| Crystal | Space group | Case | Functional | Result |
|---|---|---|---|---|
| Be10Ge3Te16 | P-43n | neutral Ge vacancy, Ge-rich | r²SCAN+rVV10 | formation enthalpy 2.51 eV |
| Y3Ni2RhSb3(130) | #44 | spin polarisation off | r2SCAN | surface energy 1.18 J/m2 |
| Mg10ZnO10(OH)F(0001) | #166 | against: CdTe | r²SCAN+rVV10 | ionization energy (IE) calculated with a semilocal XC functional 7.60 eV; χ (semilocal DFT) 3.76 eV |
| akimotoite (MgSiO3) | R-3 | interstitial F | r²SCAN, against HSE06's band edges | donor energy level below the bottom of the conduction band 5.31 eV; acceptor transition level relative to the valence band maximum 2.83 eV; energy separation between the deepest defect level and the nearest band edge 2.83 eV |
| ScIr3B | #221 | - | r2SCAN | net magnetic moment μ 0.00 μ_B/atom |
| Ti2Al3N | #194 | - | PBEsol | E_f -0.80 eV per atom |
| Ca6MgCu22 | #225 | - | r2SCAN | mean atomic volume 15.8 Å^3/atom |
| Sc3MgCu8 | #156 | - | r2SCAN | E_f -0.23 eV per atom |
| ordered Ge0.75Si0.25O2 | #65 | - | r2SCAN | E_f -2.07 eV per atom |
| Ba23Pb(BO3)8P8 | #156 | - | HSE06 | calculated Eg (with SOC) 2.17 eV |
| Cs5Na4Te4 | I4/mmm | - | HSE06 | calculated E_gap 0.00 eV |
| Sc4NiPd3 | #229 | - | r2SCAN | calculated E_gap 0.00 eV |